{"formula": "Si(100)-(2×1):H with one H on each dimer atom", "case": "etch step (*Si)2SiCl2 + HCl(g) → (*Si)SiCl3 + *SiH (HCl breaking the Si-Si back bond; once the site has reacted with 1 HCl), 1.18 nm² cell", "xc": "transition-state theory on HSE06-D3(BJ)//r2SCAN+rVV10", "remark": "r2SCAN+rVV10 missed its lab check on barriers; a higher saddle may lie on the way; a lower path may exist; other bonds change too", "log10 of the gas-surface reaction rate per open site in s⁻¹ at 1 Torr and 25 °C, gas phase as the initial state": -25.4, "log10 of the gas-surface reaction rate per open site in s⁻¹ at 1 Torr and 250 °C, gas phase as the initial state": -13.2, "log10 of the gas-surface reaction rate per open site in s⁻¹ at 1 Torr and 600 °C, gas phase as the initial state": -6.6, "common logarithm of the elementary-step rate constant in s⁻¹ at 25 °C, referenced to the adsorbed state": -19.6, "common logarithm of the elementary-step rate constant in s⁻¹ at 250 °C, referenced to the adsorbed state": -6.1}
{"formula": "amorphous SiO2 with 4.1 OH/nm²", "case": "reaction O-SiPh(OMe)2* + H2O → O-SiPh(OH)(OMe)* + MeOH (co-reactant's ligand exchange; following O-H* + SiPh(OMe)3 → O-SiPh(OMe)2* + MeOH; the grafted Si is bonded to one O of the surface), 1.45 nm² cell", "xc": "transition-state theory on ωB97M-V//r2SCAN+rVV10", "remark": "r2SCAN+rVV10 missed its lab check on barriers; a higher saddle may lie on the way; one patch of a glass that a learned potential made", "common logarithm of the barrier-crossing frequency per free site, in s⁻¹, from the gas at 1 Torr and 100 °C": -7.7, "common logarithm of the barrier-crossing frequency per free site, in s⁻¹, from the gas at 1 Torr and 200 °C": -6.0, "common logarithm of the barrier-crossing frequency per free site, in s⁻¹, from the gas at 1 Torr and 300 °C": -4.8, "common logarithm of the barrier-crossing frequency per free site, in s⁻¹, from the gas at 1 Torr and 400 °C": -3.9, "log k (base 10, s⁻¹) referenced to the adsorbed state, T = 100 °C": -3.6, "log k (base 10, s⁻¹) referenced to the adsorbed state, T = 200 °C": -0.4}
{"formula": "Cl-terminated Ge(100)-(2×1) (one Cl per dimer atom)", "case": "etch step (*Ge)2(*GeCl)GeCl + NH3(g) → (*Ge)2(*GeCl)Ge(NH2) + HCl(g) (NH3 replacing Cl), 1.28 nm² cell", "xc": "transition-state theory on HSE06-D3(BJ)//r2SCAN+rVV10 with a ωB97M-V cluster correction", "remark": "r2SCAN+rVV10 missed its lab check on barriers; the products lie above the transition state; the saddle may be that of another motion", "log10 of the elementary-step rate per free surface site in s⁻¹ from the gas at p = 1 Torr and T = 25 °C": -6.8, "log10 of the elementary-step rate per free surface site in s⁻¹ from the gas at p = 1 Torr and T = 250 °C": -3.2, "log10 of the elementary-step rate per free surface site in s⁻¹ from the gas at p = 1 Torr and T = 600 °C": -1.1, "decadic logarithm of the barrier-crossing rate constant in s⁻¹ from the adsorbed state at 25 °C": -1.0, "decadic logarithm of the barrier-crossing rate constant in s⁻¹ from the adsorbed state at 250 °C": 4.6, "decadic logarithm of the barrier-crossing rate constant in s⁻¹ from the adsorbed state at 600 °C": 7.6}
{"formula": "clean Si0.5Ge0.5(001)-2×1", "case": "reaction PH3(g) → PH2* + H* (dissociative adsorption) at the two atoms of one dimer (bare Si and bare Si), 2.46 nm² cell", "xc": "transition-state theory on RPBE//r2SCAN+rVV10", "remark": "r2SCAN+rVV10 missed its lab check on barriers; one random arrangement of the alloy", "common logarithm of the barrier-crossing frequency per free site, in s⁻¹, from the gas at 1 Torr and 400 °C": 1.5, "common logarithm of the barrier-crossing frequency per free site, in s⁻¹, from the gas at 1 Torr and 600 °C": 1.7, "common logarithm of the barrier-crossing frequency per free site, in s⁻¹, from the gas at 1 Torr and 800 °C": 1.9, "common logarithm of the barrier-crossing frequency per free site, in s⁻¹, from the gas at 1 Torr and 1000 °C": 2.0, "log k (base 10, s⁻¹) referenced to the adsorbed state, T = 400 °C": 7.0, "log k (base 10, s⁻¹) referenced to the adsorbed state, T = 600 °C": 8.3}